{"formula": "C₃TaW₂", "sg": "P6̄m2", "case": "(112̄0) surface, 8.8 Å thin film", "xc": "DFT-PBE", "density of states N(E) averaged over approximately EF ± 0.2 eV [states/eV per atom]": 0.511}
{"formula": "WPb2", "sg": "P6222", "xc": "optB86b-vdW", "density of states N(E) averaged over approximately EF ± 0.2 eV [states/eV per atom]": 0.680}